Calculated properties

PBE run on inverse spinel Mg₂SnO₄ (Imma, orthorhombic), Cu_{Mg} (4-fold site), 1 out of 8 finished: net spin moment of the cell = 0.999 μB, largest spin moment on one atom = 0.605 μB
PBEsol run on BaNiSe₂ (R3̄m, rhombohedral), neutral V_{Se}, periodic cell with 32 atoms (remark: doubtful: the moment doesn't fit the electron count, so bands are partly filled on this k-mesh) finished: net spin moment of the cell = 5.747 μB, largest spin moment on one atom = 1.129 μB
optB88-vdW run on WMoSe3Te (P3m1), Fe substituting for W, 1 in 4 finished: net spin moment of the cell = 2 μB, largest spin moment on one atom = 1.977 μB
r2SCAN run on Zn₃SSe₂ (P6₃mc, hexagonal), I_{Se} (site 1 of 2), 25% I substitution (remark: doubtful: the moment doesn't fit the electron count, so bands are partly filled on this k-mesh) finished: net spin moment of the cell = 0.755 μB, largest spin moment on one atom = 0.226 μB
PBE run on GaAl3O6 (Cm), neutral Al vacancy (site 3 of 3), 30-atom cell finished: net spin moment of the cell = 2.998 μB, largest spin moment on one atom = 0.488 μB
PBEsol run on SrMg₂As₂ (P3̄m1, trigonal), Sb_{Mg}, 1 in every 12, with -3% equibiaxial strain parallel to (0001) in the ordered crystal's frame (remark: doubtful: the moment doesn't fit the electron count, so bands are partly filled on this k-mesh) finished: net spin moment of the cell = 0.556 μB, largest spin moment on one atom = 0.118 μB
PBEsol run on K₂WO₄ (P1̄, triclinic), Nb_{W}, 1 out of 4 finished: net spin moment of the cell = 1 μB, largest spin moment on one atom = 0.223 μB
PBEsol run on BaCa₂NSb (P4/mmm, tetragonal), O_{N}, 25% O substitution (remark: doubtful) finished: net spin moment of the cell = 0.003 μB, largest spin moment on one atom = 0.000 μB
PBEsol run on Zn₃In₂Te₆ (P3m1, trigonal), Hg_{In} (4-fold site), 1 out of 6 (remark: doubtful: a missing or small moment may come from starting with too little spin, or none) finished: net spin moment of the cell = 0.000 μB, largest spin moment on one atom = 0.000 μB
PBE run on Zn₂Mn₃O₈ (P6₃mc, hexagonal), Cu_{Zn} (6-fold site), 1 out of 4 (remark: doubtful: the moment doesn't fit the electron count, so bands are partly filled on this k-mesh) finished: net spin moment of the cell = 18 μB, largest spin moment on one atom = 2.913 μB
r2SCAN run on pyrochlore In₂Ge₂O₇, Bi_{Ge}, 1 out of 8 (remark: doubtful: the moment doesn't fit the electron count, so bands are partly filled on this k-mesh) finished: net spin moment of the cell = 0.889 μB, largest spin moment on one atom = 0.164 μB
PBEsol run on In₅NP₂As₂ (Cm, monoclinic), neutral V_{In} (site 2 of 5), periodic cell with 30 atoms (remark: doubtful: the moment doesn't fit the electron count, so bands are partly filled on this k-mesh) finished: net spin moment of the cell = 1.667 μB, largest spin moment on one atom = 0.369 μB
r2SCAN run on ordered In₀.₅Al₀.₅Sb (R3m, rhombohedral), neutral V_{Sb} (next to 1 Al and 3 In), periodic cell with 28 atoms (remark: doubtful) finished: net spin moment of the cell = 0.250 μB, largest spin moment on one atom = 0.019 μB
PBEsol run on Mn₂ZrTiO₆ (R3, rhombohedral), neutral V_{Zr}, periodic cell with 40 atoms finished: net spin moment of the cell = 2 μB
PBE+D4 run on RbLaS₂ (R3̄m, rhombohedral), neutral La_{Rb}, -2% biaxial strain in the (0001) plane, 28-atom supercell (remark: doubtful) finished: net spin moment of the cell = 0.000 μB
PBEsol run on Al3BN4 (P-42m), neutral Al vacancy (site 2 of 2), under +2.4% of biaxial strain in the (001) plane, 32-atom cell finished: net spin moment of the cell = 3 μB, largest spin moment on one atom = 0.419 μB